formula  space group  method  result
Ca₂CoPdO₅  No. 36  r2SCAN+U  average Bader charge of Ca 1.58 e; average Bader charge of Co 1.31 e; average Bader charge of Pd 1.38 e; average Bader charge of O -1.17 e
C₁₈H₆Ca₃O₁₂  No. 148  r2SCAN+rVV10  average Bader charge of Ca 1.67 e; average Bader charge of H 0.10 e; average Bader charge of C 0.57 e; average Bader charge of O -1.32 e
Pt₃AlSi₅  No. 15  r²SCAN  average Bader charge of Pt -2.26 e; average Bader charge of Al 2.18 e; average Bader charge of Si 0.92 e
Hf₂IrGe₂  No. 12  r²SCAN  average Bader charge of Hf 1.61 e; average Bader charge of Ir -1.73 e; average Bader charge of Ge -0.75 e
Ti₆ZnBi  No. 187  r²SCAN  average Bader charge of Ti 0.49 e; average Bader charge of Zn -1.19 e; average Bader charge of Bi -1.73 e
Ba₂BeN₂  No. 139  r²SCAN  average Bader charge of Ba 1.38 e; average Bader charge of Be 1.61 e; average Bader charge of N -2.19 e
La4CoSi  P-1  r²SCAN  average Bader charge of La 0.83 e; average Bader charge of Co -1.37 e; average Bader charge of Si -1.94 e
Co₂P₃O₁₀  No. 11  r2SCAN+U  average Bader charge of Co 1.69 e; average Bader charge of P 3.89 e; average Bader charge of O -1.51 e